Task: estimate the ωB97M-V/SMD//B3LYP-D4 with no outer waters result for the aqueous [Mn(C2H4NO2)(H2O)4]⁺ ion (octahedral, sextet, ligand bound by 1 amine N and 1 carboxyl O; ligand, in any protonation state: glycinate).
Answer: Mn–ligand Wiberg bond order (carboxyl O donor) 0.20, Wiberg bond order of the Mn–N(amine) bond 0.18, lowest Wiberg index between manganese and an aqua ligand 0.14 and largest Mn–O(water) Wiberg bond index 0.15